{"compound": "HfMoN2", "space_group": "P-6m2", "method": "LDA", "D(E) averaged from about 0.2 eV below to about 0.2 eV above EF [states/eV per atom]": 0.288, "average vF [10⁵ m/s]": 2.580}